Calculated properties

r²SCAN predicts that PbSrNb2O6 in I-42m has a formation energy of -2.64 eV per atom.

SevenNet-0+D3(BJ) (machine-learned potential) gives Sn3CO8 in C2 a volume of 12.7 Å³ per atom.

GGA-PBEsol predicts that ZnSiO3 in Imm2 has a mean electron effective mass of 0.33 electron masses.

r²SCAN gives Rb2SiBrI5 in I4mm a mean electron effective mass of 0.31 electron masses.

r²SCAN predicts that ordered Zn0.5Cd0.5Te in P-4m2 (biaxially strained by +1.2% in the (001) plane) has a volume of 31.8 Å³ per atom.

PET-OMAD-S (machine-learned potential) gives ordered In0.25Sc0.5Al0.25N in P3m1 (remark: without LO-TO splitting) a highest zone-center phonon frequency of 738 cm⁻¹.

PET-MAD-S 1.6 (machine-learned potential) predicts that CdSc2S4 in I-4 has a lowest optical phonon at the zone centre (negative if imaginary) of 76.34 cm⁻¹.

LDA (VWN) predicts that ScLiSn in F-43m has a density of states within about 0.2 eV of the Fermi level of 0.206 states/eV per atom and a mean Fermi velocity of 3.633 10⁵ m/s.